Simulation summary

TM gives Mn2SiSe4 (Cmmm) a DOS near EF (about ±0.2 eV) of 0.157 states/eV per atom and a highest spin magnetic moment among all atomic sites of 4.149 μ_B. BEEF-vdW predicts that Ta2Ge (I4/mmm) has a DOS near EF (about ±0.2 eV) of 0.476 states/eV per atom, a mean Fermi speed of 5.286 10⁵ m/s, a direction-averaged Drude plasma frequency of 4.738 eV, an in-plane Drude plasma frequency of 4.451 eV, a Drude plasma energy ħω_p along the c axis of 5.266 eV and a directionally averaged resistivity–mean free path product of 13.32 10⁻¹⁶ Ω m². WC predicts that HfRhP (P-62m) has a DOS near EF (about ±0.2 eV) of 0.410 states/eV per atom. HISS predicts that Y2Co2CSi2 (C2/m) (under 1.5 GPa pressure) has a DOS near EF (about ±0.2 eV) of 0.343 states/eV per atom. PBEsol+SOC gives ordered Hf0.5Ti0.5Li (P4mm) (cell parameters taken from HfTiAg2) a DOS near EF (about ±0.2 eV) of 0.873 states/eV per atom and a mean Fermi speed of 2.903 10⁵ m/s. r2SCAN+rVV10 predicts that CrSnO2 (P63/mmc) (+1.5% biaxial strain in the (11-20) plane) has a DOS near EF (about ±0.2 eV) of 0.100 states/eV per atom, a spin polarisation of the electronic states near the Fermi level of 5.12 %, a highest spin magnetic moment among all atomic sites of 2.627 μ_B, an elastic strain energy of 5.046 meV/atom and an average in-plane stress (σxx + σyy)/2 (tensile > 0) of 4.261 GPa. DFT (PBEsol) predicts that RuNiCuAl3 (P4mm) has a DOS near EF (about ±0.2 eV) of 0.378 states/eV per atom, a GH of 84.59 GPa, an isotropic Young's modulus in the Voigt–Reuss–Hill (VRH) scheme of 217.3 GPa, an elastic modulus C11 of 252.4 GPa, an elastic modulus C12 of 121.8 GPa and an elastic modulus C13 of 135.2 GPa. HSE06 hybrid DFT predicts that Ti3Ir2NiAl3 (P-62m) has a DOS near EF (about ±0.2 eV) of 0.099 states/eV per atom, a GH of 105.4 GPa, an isotropic Young's modulus in the Voigt–Reuss–Hill (VRH) scheme of 266.7 GPa, an elastic modulus C11 of 330.4 GPa, an elastic modulus C12 of 139.7 GPa and an elastic modulus C13 of 115.5 GPa. LDA (VWN) predicts that Co7In (Fm-3m) (on the lattice of Rh7In) has a DOS near EF (about ±0.2 eV) of 1.932 states/eV per atom, a spin polarisation of the electronic states near the Fermi level of -83.00 % and a highest spin magnetic moment among all atomic sites of 1.922 μ_B. r2SCAN+D3(BJ) predicts that W2N3 (P6_3/mmc) has a DOS near EF (about ±0.2 eV) of 0.356 states/eV per atom. DFT (PBEsol) gives Cu3Au2Sn (C2/m) (under biaxial strain of -1% in the (010) plane) a DOS near EF (about ±0.2 eV) of 0.303 states/eV per atom, an elastic strain energy of 0.543 meV/atom and an average in-plane stress (σxx + σyy)/2 (tensile > 0) of -0.511 GPa. r2SCAN meta-GGA gives InGeTe2 (R-3m) (under biaxial strain of +3% in the (0001) plane) a DOS near EF (about ±0.2 eV) of 0.421 states/eV per atom, a mean Fermi speed of 7.572 10⁵ m/s, a direction-averaged Drude plasma frequency of 5.225 eV, an in-plane Drude plasma frequency of 5.056 eV, a Drude plasma energy ħω_p along the c axis of 5.548 eV and a directionally averaged resistivity–mean free path product of 15.64 10⁻¹⁶ Ω m². DFT-LDA predicts that TaNiGa (I4mm) has a DOS near EF (about ±0.2 eV) of 0.505 states/eV per atom and a mean Fermi speed of 4.831 10⁵ m/s. rev-vdW-DF2 predicts that LaOsSi3 (I4mm) (under biaxial strain of -3% in the (001) plane) has a DOS near EF (about ±0.2 eV) of 0.389 states/eV per atom, an elastic strain energy of 22.83 meV/atom and an average in-plane stress (σxx + σyy)/2 (tensile > 0) of -6.993 GPa. optB88-vdW gives Nb3Mo3SnGe (R3) a DOS near EF (about ±0.2 eV) of 0.420 states/eV per atom. WC gives Sc2GeSe (P6_3/mmc) (cell parameters taken from Sc2GeTe) a DOS near EF (about ±0.2 eV) of 0.207 states/eV per atom. r2SCAN meta-GGA gives ordered Ca2CuSb0.5As0.5Bi (Cm) a DOS near EF (about ±0.2 eV) of 0.452 states/eV per atom. optB88-vdW predicts that MgY2Cu (P4/mmm) (cell parameters taken from MgY2Ag) has a DOS near EF (about ±0.2 eV) of 1.162 states/eV per atom and a mean Fermi speed of 2.452 10⁵ m/s. DFT-LDA predicts that PdGa2 (I4/mcm) has a DOS near EF (about ±0.2 eV) of 0.379 states/eV per atom. HSE06 hybrid DFT gives ZrVGa (I4/mmm) a DOS near EF (about ±0.2 eV) of 0.704 states/eV per atom, a GH of 72.93 GPa, an isotropic Young's modulus in the Voigt–Reuss–Hill (VRH) scheme of 187.3 GPa, an elastic modulus C11 of 185.9 GPa, an elastic modulus C12 of 150.2 GPa and an elastic modulus C13 of 88.84 GPa. DFT-LDA predicts that MoP (P-6m2) ([11-20], [0001] shear strain component = +3.6%) has a DOS near EF (about ±0.2 eV) of 0.381 states/eV per atom, a mean Fermi speed of 6.325 10⁵ m/s, an elastic strain energy of 10.44 meV/atom and a σ_shear of 6.649 GPa. rMS-RPBEl gives Si5CGe4 (I-4m2) (under 3 GPa pressure) a DOS near EF (about ±0.2 eV) of 0.037 states/eV per atom. HSE12s+SOC predicts that HfCoZn (Cmcm) (+1.5% uniaxial strain along [100], other dimensions held) has a DOS near EF (about ±0.2 eV) of 0.468 states/eV per atom. DFT (PBEsol) predicts that Mo3B4 (Immm) has a DOS near EF (about ±0.2 eV) of 0.434 states/eV per atom, a GH of 192.3 GPa, an isotropic Young's modulus in the Voigt–Reuss–Hill (VRH) scheme of 482.1 GPa, a Poisson's ratio (Hill) of 0.253, a longitudinal sound speed in the polycrystalline material of 8.387 km/s and a S-wave velocity of the polycrystalline material of 4.820 km/s. optB88-vdW gives ZrSn5O3 (P31m) (remark: doubtful) a DOS near EF (about ±0.2 eV) of 0.468 states/eV per atom. DFT-LDA gives CoMo3 (Immm) (+0.5% axial strain in the [001] direction) a DOS near EF (about ±0.2 eV) of 1.245 states/eV per atom, a mean Fermi speed of 2.974 10⁵ m/s, a spin polarisation of the electronic states near the Fermi level of -20.11 % and a highest spin magnetic moment among all atomic sites of 0.923 μ_B. optB86b-vdW gives ZrTiW2N2 (Amm2) a DOS near EF (about ±0.2 eV) of 0.689 states/eV per atom. r2SCAN+rVV10 predicts that ZrWS2Te2 (P3m1) (under 4 GPa pressure) has a DOS near EF (about ±0.2 eV) of 0.368 states/eV per atom. DFT-LDA predicts that Ti3IrGa5 (P-62m) (cell parameters taken from Zr3IrGa5) has a DOS near EF (about ±0.2 eV) of 0.722 states/eV per atom. BEEF-vdW gives Ti3Nb2Au (P4/mmm) a DOS near EF (about ±0.2 eV) of 1.416 states/eV per atom. r2SCAN+SOC gives La3Te2S (P-3m1) (under 2 GPa pressure) a DOS near EF (about ±0.2 eV) of 0.647 states/eV per atom. HSE06 hybrid DFT gives Pt6Zn2N (P4/mmm) a DOS near EF (about ±0.2 eV) of 0.325 states/eV per atom.